r2SCAN meta-GGA predicts that the beryllium–fluorine complex (Be_Ga–F_i) in wurtzite GaN in P63mc, #186 (charge 0, C1 symmetry, local vibrational mode: the 3rd highest of 5, in a phonon gap) (remark: its lab check passed, but had no case like this) has a harmonic wavenumber of 475 cm-1.

r2SCAN meta-GGA predicts that an O atom (bonded to 2 Ga and 1 Zn at 1.83 to 2.03 Å) in amorphous multicomponent oxide with In, Ga and Zn cations in a mole ratio of 1:3:2 (no defects, quench #6) (remark: such values missed their lab check; a learned potential made the glass) has a ¹⁷O quadrupolar coupling constant C_Q of 5.41 MHz and an electric field gradient asymmetry parameter of 0.23.

harmonic transition-state theory on r2SCAN+rVV10//rev-vdW-DF2 predicts that the reaction Ru(CH3C(O)CHC(CH2)O)(acac)(CO)2* → Ru(acac)(CO)2* + CH3C(O)CHC(CH2)O* on Ru(0001) (acac: acetylacetonate) (remark: the same calculation in rev-vdW-DF2 missed its lab check on barriers; a ligand is bound by another atom than usual; the barrier may be far too high, as the top wasn't joined to the reactant; no saddle, as the path falls straight to the products) has a log10 of the reverse rate constant in s⁻¹ at 300 °C, per site at unit coverages of 3.5.

r2SCAN+rVV10 on rev-vdW-DF2 geometries predicts that an ordered monolayer of the thiol C18H38S (R-SH → RS* + ½ H2, R = octadecyl) on bare Ti(0001) (remark: this kind of calculation missed its lab check; r2SCAN+rVV10's magnetism here may be an artefact; at one density or more, without spin, though the layer may be magnetic) has an optimal packing density among 3.85, 4.49 and 5.39 (lowest energy per molecule) of 3.85 molecules/nm².

GGA-PBEsol predicts that Zn_3 cluster on the clean Ta-terminated θ-TaN(0001) surface (most stable configuration found, no reaction with the surface) (remark: the same calculation in r2SCAN+rVV10 missed its lab check) has an energy gain per atom on clustering of isolated adatoms (positive if clustering is favorable) of -0.01 eV, an energy required to detach a single atom from the cluster onto the bare surface as an isolated adatom of 0.03 eV, a formation energy per metal atom (reference: bulk metal) of -0.48 eV and a cluster binding energy per atom with respect to atoms in vacuum (> 0 if bound) of 2.06 eV.

LAK with a full core hole on r2SCAN geometries predicts that an O atom (neighbours Ga at 1.89 Å (which has 5 O), In at 2.14 Å (6 O), In at 2.18 Å (6 O), In at 2.48 Å (6 O)) in amorphous multicomponent oxide with In, Ga and Zn cations in a mole ratio of 2:1:1 (melt-quench model no. 8, without defects, 1 eV smearing, energy calibration from the experimental ZnO peak position) (remark: not checked against measurements; a learned potential made the glass) has an O K-edge absorption cross section at the 1st of 3 peaks of 1.04 Mb, a X-ray absorption cross-section σ at the 2nd of 3 O K-edge peaks of 0.76 Mb and an oxygen K-edge X-ray absorption cross section at peak 3 of 3 of 0.83 Mb.

r2SCAN meta-GGA gives interstitial Ni in amorphous BN with sp²-hybridized bonding (charge state +1, averaged over the lowest-energy site in each cell) (remark: this method missed its lab check; the glass is a bond-switching model) a d_min(Ni–X), X = any neighbouring atom of 1.93 Å.

r2SCAN on r2SCAN+rVV10 geometries predicts that one Kr atom in amorphous Ta2O5 (at one cell's lowest site, centred 2.58 Å from the nearest atom of the undisturbed glass, closest contact Kr to O 2.81 Å) (remark: not checked against measurements; a learned potential made the glass) has a solution energy E_sol (gas-phase reference, negative = bound) of 0.87 eV.

r2SCAN meta-GGA gives a Ga atom (neighbours O at 1.80, 1.87 and 1.96 Å; nearest metal Ga at 2.86 Å; 4.01 Å from the defect) with the most spin in its sphere at an O vacancy holding one H (charge 0; as H on metal; the missing O was bonded to 2 In and 2 Ga; nearest metals Ga at 1.7 Å, Ga at 2.3 Å, In at 2.4 Å, In at 2.6 Å and Ga at 3.6 Å) in amorphous In-Ga-O with In:Ga = 1:2 (remark: a learned potential made the glass; it may ionize in a larger cell; this form is never the stable one in HSE06) a s-like net spin within the atom's PAW radius of 0.150 electrons, a p-orbital spin population in the atom's PAW sphere of 0.096 electrons and a d spin density integrated over the atom's PAW sphere of 0.006 electrons.

rev-vdW-DF2 with spin-orbit coupling predicts that a bilayer of ZrSSe (Se-Zr-S from the bottom) on SnS2 in AbC BaC stacking (site order bottom to top, uppercase = anion, coherently strained layers) (remark: not checked against measurements) has an Ev(Γ) vs. top-surface vacuum level of -5.865 eV, a fraction of the VBM state localized on layer 1 from the bottom of 0.00 %, a fraction of the VBM state localized on layer 2 from the bottom of 100 %, an energy of the conduction band bottom at M with the top-side vacuum level set to zero of -5.516 eV, a fraction of the CBM probability density in layer 1 from the bottom of 98 % and a fraction of the CBM probability density in layer 2 from the bottom of 2 %.

rev-vdW-DF2 predicts that the reaction HCO* → CH* + O* on Si-terminated HfSi(210) (axes b < c < a) (remark: this method missed its lab check) has an activation energy (Ea) relative to the adsorbed reactant state of 0.66 eV.

r2SCAN on HSE06 geometries gives the yttrium–vacancy complex (Y_Hf–V_O) in polar orthorhombic HfO2 in Pca21, #29 (charge +2, spin 1/2, on the O site with 3 Hf at a mean 2.10 Å, about C1 symmetry, nucleus: O with 3 Hf at 2.11 to 2.17 Å and 1 Y at 2.82 Å, 2.63 Å from the atom with the most spin) (remark: the electron may be partly the host's own) a ¹⁷O NQCC of -1.67 MHz and a local spin population from Voronoi analysis of 0.040 electrons.

PBE0-D3(BJ)/SMD//B3LYP-D4 predicts that the cleavage of the Sn–O bond by H3PO4 in water for the SnF3-OSn(OH)3 cluster model of SnO2 (plus 3 explicit H2O, etchant conc. 1 M, route beginning with attachment of the incoming group to the metal) (remark: this method missed its lab check; rough, as its top isn't a saddle; the metal has fewer neighbors than in many solids, so may react far more easily than its film; the metal may hold too few waters; ωB97M-V's barriers on metals are below measured ones; forms with a further bridge, which can be much lower, were left out) has an effective activation Gibbs energy at 25 °C (maximum rise above the lowest preceding minimum, reactants included) of 64.0 kJ mol⁻¹ and a base-10 logarithm of the per-bond Eyring rate in s⁻¹ at 25 °C and an etchant concentration of 1 mol L⁻¹ of 1.6.

BEEF-vdW on rev-vdW-DF2 geometries predicts that an ordered monolayer of the phosphonic acid C10H6F17O3P (R-PO(OH)2 → RPO3H* + ½ H2, R = 1H,1H,2H,2H-perfluorodecyl) on bare Ir(111) (3.14 molecules per nm², 2 per cell) (remark: not checked against measurements) has a substrate workfunction (WF) before SAM deposition of 5.72 eV.

rev-vdW-DF2 predicts that a single Ir adatom on monolayer h-BN (unreacted with the surface) (remark: the same calculation in r2SCAN+rVV10 missed its lab check) has a single-atom adsorption strength relative to the gas-phase atom (higher = more strongly bound) of 1.32 eV.

HSE06 hybrid DFT predicts that C on Ga's site with added H near the interface of Si3N4 on the polar faces of GaN (3.7 Å from the Si3N4/Ga-face GaN(0001) interface (interface 1), on the GaN side) (remark: one site in one model; the passivant doesn't stay bonded at the defect; not checked against measurements) has an Eb,H (positive if bound) w.r.t. interstitial H 4.9 Å into GaN at EF = EV(GaN) of 0.62 eV and a binding energy of H (positive for bound) referenced to the H interstitial 4.9 Å deep in GaN, EF at midgap of GaN of 1.43 eV.

HSE06 ΔSCF on r2SCAN+rVV10 geometries predicts that a surface In atom (bonded to 4 O, and to F of the adsorbate; 1.0 Å below the adsorbate-free surface's top heavy atom) beside reacted F2 (split into 2 × F (on In)) on clean (111) facet of bixbyite-structured In2O3 (adsorbed at a surface density of 0.56 × 10¹⁴ per cm²) (remark: its lab check passed, but had no case like this; other products may be lower) has an In 3d5/2 binding energy shift relative to the substrate peak of 0.93 eV.

HSE06+D3(BJ) gives interstitial O near the interface of amorphous HfO2 on monolayer MoS2 (0.1 Å into the monolayer MoS2 from interface 2, bonded to 3 Hf at charge +2, bonded to 3 Hf at charge -2) (remark: one site in one model; a metastable level; includes a wider rearrangement of the stack; the defect moves or rebonds away from this site; this method missed its lab check; includes rebonding) a ΔQ = (Σ mi ΔR_i²)^½ between charge states +2 and +1 of 6.9 amu^½ Å.

r2SCAN+rVV10 gives the band of the bend of OH bonded to Si (mixed with the rock of CH3 bonded to N; the higher in wavenumber of 2 such; one mode per cell) at the reacting site after the step O-HfCl3* + MeNH2 → O-HfCl2(NHMe)* + HCl (earlier: HfCl4 binds at O-H and loses Cl as HCl) on α-cristobalite SiO2(101) with a single-silanol density of 4.9 nm⁻² (computational cell 1.6 nm² in area) (remark: such values missed their lab check in r2SCAN+rVV10; the product may have lower forms) a harmonic wavenumber of 1145 cm-1.

HSE06 on r2SCAN geometries gives an O atom (bonded to 3 Ga at 1.87 to 1.93 Å) in amorphous Ga-Zn-O with Ga:Zn = 5:1 (no defects, quench #7) (remark: such values missed their lab check; a learned potential made the glass) a ¹⁷O quadrupolar coupling constant C_Q of 5.79 MHz.

PBEsol ΔSCF on r2SCAN+rVV10 geometries predicts that a Cl atom (bonded to Si; accepting an H bond from N; one of 2 alike) of intact adsorbed SiH2Cl2 on AlN(10-10) with 1 ML of OH on Al and 1 ML of H on N (1 ML = one per top-layer atom of that element) (adsorbed at a surface density of 1.08 × 10¹⁴ per cm²) (remark: not checked against measurements; the surface is metastable, as it has a lower form) has a Cl 2p3/2 binding energy minus that of Cl bonded to Si in gaseous SiH2Cl2 of -3.30 eV.

HSE06 hybrid DFT gives a sodium dopant on a scandium site in C-type Sc2O3 (lattice site of multiplicity 8 and Wyckoff letter a, bonded to 6 O, bond lengths averaging 2.12 Å) (remark: the host's gap may be too narrow) a (0/2-) defect level above the top of the valence band of 1.20 eV and a (0/2-) defect level below the bottom of the conduction band of 4.51 eV.

PBEsol ΔSCF on r2SCAN+rVV10 geometries gives a surface As atom (bonded to 3 Ga, and to Pt of the adsorbate; 0.2 Å below the adsorbate-free surface's top heavy atom) beside intact adsorbed Pt(MeCp)Me3 on clean (110)-oriented GaAs surface (adsorbed at a surface density of 0.74 × 10¹⁴ per cm²) (remark: its lab check passed, but had no case like this; partly dissociated, with a bond stretched by over 18%) an As 3d5/2 binding energy shift relative to the substrate peak of 0.06 eV.

r2SCAN+rVV10 gives polar o-HfO2 with 6.25% of the cations replaced by Sr and 3.12% of the O sites left vacant as compensation ((111) film, 0% epitaxial strain, one Hf30Sr2O62 SQS supercell) an average anion off-centering along the polar direction, relative to the fluorite sites of 0.278 Å.

HSE06 hybrid DFT predicts that an unsaturated bond on a Si atom bonded to three C atoms, close to the interface of SiO2 on 4H-SiC(1-100) (0.2 Å into the 4H-SiC from interface 1, total charge 0, reaction: Si• + H2O → Si-OH + H) (remark: one path at one site in one model; the products have a lower arrangement; not checked against measurements) has a final-state energy relative to the isolated neutral dangling bond and gas-phase H2O of 0.41 eV.

transition-state theory on rev-vdW-DF2//r2SCAN+rVV10 gives the reaction N-Zr(NH2)(NMe2)2* + NH3 → N-Zr(NH2)2(NMe2)* + HNMe2 (co-reactant's ligand exchange; following N-H* + Zr(NMe2)4 → N-Zr(NMe2)3* + HNMe2 and then N-Zr(NMe2)3* + NH3 → N-Zr(NH2)(NMe2)2* + HNMe2; the grafted Zr is bonded to one NH and one NH2 of the surface) on (0001)-oriented beta-Si3N4 with surface concentrations of 6.0 NH2/nm2 and 6.0 NH/nm2 (simulation box cross-sectional area: 1.50 nm2) (remark: r2SCAN+rVV10 missed its lab check on barriers; the products lie above the transition state) a log_10 r for barrier crossing from the gas phase (r in s⁻¹ per unoccupied site, p = 1 Torr, T = 100 °C) of -0.8, a log_10 r for barrier crossing from the gas phase (r in s⁻¹ per unoccupied site, p = 1 Torr, T = 200 °C) of -0.1, a log_10 r for barrier crossing from the gas phase (r in s⁻¹ per unoccupied site, p = 1 Torr, T = 300 °C) of 0.3, a log_10 r for barrier crossing from the gas phase (r in s⁻¹ per unoccupied site, p = 1 Torr, T = 400 °C) of 0.7, a lg(k/s⁻¹) for passage over the barrier from the adsorbed state at 100 °C of 4.0 and a lg(k/s⁻¹) for passage over the barrier from the adsorbed state at 200 °C of 6.0.

harmonic transition-state theory on RPBE//rev-vdW-DF2 gives the reaction Al(C2H5)(EtCp)* → Al(C2H5)* + (EtCp)* on Al-terminated Ni2Al3(10-11) (remark: the saddle has no imaginary mode on a rigid slab; the barrier may be too low, as DFT didn't follow the whole path) a log10 of the reverse rate constant in s⁻¹ at 300 °C, per site at unit coverages of 6.5.

optB86b-vdW on r2SCAN geometries predicts that Ir migration by the interstitial mechanism in Hf in P63/mmc (remark: not checked against measurements; a lower path may be missing) has a formation energy of the highest transition state for Ir migration, referenced to bulk Ir of 1.32 eV.

transition-state theory on r2SCAN on r2SCAN+rVV10 geometries predicts that one H2O molecule in amorphous-phase GeSe (remark: not checked against measurements; a learned potential made the glass; uncertain by an order of magnitude or more; a real film may be far more permeable; in some cells a lower path may be missing, or what the saddle joins is unconfirmed, or the barrier is only a lower bound for its path) has a dilute-gas permeability at 200 °C (log10 of the value in mol/(m s Pa), median of 5 cells) of -24.7 and a dilute-gas permeability at 400 °C (log10 of the value in mol/(m s Pa), median of 5 cells) of -21.9.

HISS gives Sn on Zn's site near the interface of amorphous Al2O3 on ZnO(11-20) (depth in ZnO = 2.3 Å, relative to interface 1) (remark: one site in one model; shallow levels aren't counted) an equilibrium charge state with EF = E_VBM of ZnO of 2 e and a charge state with the lowest formation energy for EF at the CBM of ZnO of 0.00 e.

rev-vdW-DF2 gives the fragmentation of surface-bound Mo(NH3)P(PF3) into surface-bound Mo(NH3)P and PF3 on the (001) face of beta-Mo2N terminated by molybdenum and nitrogen (remark: this method missed its lab check; only an estimate, as no saddle converged; further bonds break past the saddle; the top lies below the separated reactants or products) an activation energy (Ea) relative to the adsorbed reactant state of 0.15 eV.

PBEsol on r2SCAN geometries gives beryllium diffusing by the vacancy mechanism in WSi2 (tungsten silicide) in I4/mmm, #139 (Si sublattice, paired with V_Si, rich limits at the elemental references or the onset of spontaneous vacancy formation, other compounds not considered) (remark: the same calculation in r2SCAN missed its lab check; may not be converged with the cell's size; diffusion in real samples may be far faster) an activation energy for diffusion including vacancy formation in the tungsten-rich limit of 2.68 eV and an activation energy for diffusion including vacancy formation in the silicon-rich limit of 3.35 eV.